Calculated properties

Calculations on Lu2AsTe in P-3m1 with PBEsol yield an average DOS within approximately ±0.4 eV of the Fermi level of 0.366 states/eV per atom, a highest phonon frequency at q = 0 for the cell used in the calculation of 212.6 cm^-1 and a ΔE relative to the P63/mmc configuration of 99.83 meV atom⁻¹. With PBEsol, we obtain for SnGe4Pb7 in P3m1 an average DOS within approximately ±0.4 eV of the Fermi level of 0.537 states/eV per atom. With HSE06, we obtain for Co6Fe3Al2In in Immm (-1.5% uniaxial strain along [100]) an average DOS within approximately ±0.4 eV of the Fermi level of 0.313 states/eV per atom, a spin polarization P close to the Fermi level of -22.28 % and a largest atomic spin magnetic moment of 3.208 μB. Calculations on W3VS6Te2 in Imm2 with rev-vdW-DF2 yield an average DOS within approximately ±0.4 eV of the Fermi level of 0.318 states/eV per atom. Calculations on CuPbF6 in P-31c with PBEsol yield an average DOS within approximately ±0.4 eV of the Fermi level of 0.277 states/eV per atom, a spin polarization P close to the Fermi level of -96.47 % and a largest atomic spin magnetic moment of 0.778 μB. With r2SCAN, we obtain for Mn3Co2PtCu2 in Fmm2 (remark: doubtful: it relaxed to a cell whose proportions differ from the given one's by over 8%) an average DOS within approximately ±0.4 eV of the Fermi level of 0.596 states/eV per atom and a largest atomic spin magnetic moment of 3.962 μB. With LDA (VWN), we obtain for tetragonal pentatantalum trisilicide an average DOS within approximately ±0.4 eV of the Fermi level of 0.520 states/eV per atom. With rMS-RPBEl, we obtain for ordered Ta0.5Nb0.5ZrTi2As2 in Amm2 an average DOS within approximately ±0.4 eV of the Fermi level of 0.640 states/eV per atom. With HSEsol, we obtain for Ti2PtSiGe in I4/m an average DOS within approximately ±0.4 eV of the Fermi level of 0.404 states/eV per atom. With rev-vdW-DF2, we obtain for Ta2MnS2Se4 in P3m1 (alternating spin-up and spin-down (10-10) planes) an average DOS within approximately ±0.4 eV of the Fermi level of 0.523 states/eV per atom, a largest atomic spin magnetic moment of 2.728 μB and a ΔE vs. FM start of -309.0 meV per Mn atom. Calculations on Pt4Cu3AgAs8 in P-3m1 with r2SCAN yield an average DOS within approximately ±0.4 eV of the Fermi level of 0.384 states/eV per atom. Calculations on Mg2In4AlZnSn4 in I222 (-0.5% biaxial strain in the (010) plane) with LDA (remark: doubtful) yield an average DOS within approximately ±0.4 eV of the Fermi level of 0.373 states/eV per atom. Calculations on In4SnSe8 in R3m (+3% uniaxial strain parallel to [1-100]) with PBEsol yield an average DOS within approximately ±0.4 eV of the Fermi level of 0.343 states/eV per atom, an energy relative to the unstrained structure of 2.184 meV atom⁻¹ and a tension-positive uniaxial stress of 0.880 GPa. With HSE06, we obtain for MgSc5Ni3Ag3 in Imm2 an average DOS within approximately ±0.4 eV of the Fermi level of 0.521 states/eV per atom. Calculations on Fe2TlTe3 in Cmcm (+−+− spin arrangement) with PBEsol yield an average DOS within approximately ±0.4 eV of the Fermi level of 0.658 states/eV per atom, a largest atomic spin magnetic moment of 2.051 μB and a total energy with respect to the ferromagnetically initialised state of -19.03 meV per Fe atom. Calculations on La2Cu2S5 in P42/m with BEEF-vdW yield an average DOS within approximately ±0.4 eV of the Fermi level of 0.347 states/eV per atom. Calculations on CrTe2 in C2/m (spins up-up-down) with LDA yield an average DOS within approximately ±0.4 eV of the Fermi level of 0.661 states/eV per atom, a spin polarization P close to the Fermi level of 17.74 % and a largest atomic spin magnetic moment of 2.425 μB. Calculations on Cr3FeCo4 in I4/mmm (biaxially strained by +1.5% in the (001) plane) with PBEsol (remark: doubtful) yield an average DOS within approximately ±0.4 eV of the Fermi level of 1.093 states/eV per atom, a largest atomic spin magnetic moment of 1.970 μB, an energy relative to the unstrained structure of 4.895 meV atom⁻¹, a ⟨σ_∥⟩ (tension positive) of 5.263 GPa and a spin polarization P close to the Fermi level of -1.64 %. With r2SCAN, we obtain for LiVPO in Pmma an average DOS within approximately ±0.4 eV of the Fermi level of 0.544 states/eV per atom. With HSE06, we obtain for MnGe in P6/mmm (no spin) an average DOS within approximately ±0.4 eV of the Fermi level of 0.641 states/eV per atom and a ΔE vs. FM start of 1586 meV per Mn atom. Calculations on Pd5AuAgIn5 in Cm with r2SCAN yield an average DOS within approximately ±0.4 eV of the Fermi level of 0.366 states/eV per atom. Calculations on Zr8In4Al3Ga in I4/mmm with r2SCAN yield an average DOS within approximately ±0.4 eV of the Fermi level of 0.583 states/eV per atom. With PBEsol, we obtain for CaCdTi4O8 in Amm2 an average DOS within approximately ±0.4 eV of the Fermi level of 0.427 states/eV per atom. Calculations on Zr4Ti4CuAg3 in Cm (+3% biaxial strain in (010), no Poisson relaxation) with r2SCAN yield an average DOS within approximately ±0.4 eV of the Fermi level of 0.809 states/eV per atom, an energy relative to the unstrained structure of 24.09 meV atom⁻¹ and a ⟨σ_∥⟩ (tension positive) of 6.552 GPa.